Computed values

HSE06 on r2SCAN+rVV10 geometries gives a free-standing (111) film of 3 cation layers cut from polar orthorhombic (Pca21) ZrO2 (polar axis c, bare) (remark: this method missed its lab check; the k-mesh can miss a band edge) an IE from the bulk valence band edge (P⁺ face) of 7.60 eV and an E_vac − E_VBM(bulk) at the negative polar surface of 8.45 eV. one-shot HSE06 on r2SCAN+rVV10 orbitals and geometries predicts that a substrate-free HfO2 film with a thickness of 5 cation layers, cut parallel to the (111) plane of the polar Pca21 crystal ([001] polar axis, 1×2 in-plane cell, 1 OH⁻ per 90 Å² cell bound to the positive side, each balanced by one H⁺ bound to the negative side) (remark: this method missed its lab check; sensitive to the arrangement of H; the k-mesh can miss a band edge) has an IE from the bulk valence band edge (P⁺ face) of 7.37 eV and an E_vac − E_VBM(bulk) at the negative polar surface of 8.28 eV. one-shot HSE06 on r2SCAN+rVV10 orbitals and geometries gives an antipolar Pbca Hf0.5Zr0.5O2 (100) slab in vacuum (6 cation layers) ((hkl) in the 10.0 × 5.2 × 5.1 Å cell setting, Hf/Zr ordered in alternate planes, in-plane ε_xx = ε_yy = +3%, no adsorbates) (remark: not checked against measurements; the k-mesh can miss a band edge) an ionization energy averaged over both surfaces of 8.16 eV, an electron affinity referenced to the mean vacuum level of the two surfaces of 3.03 eV and a calculated electronic band gap (counting any surface states) of 5.13 eV.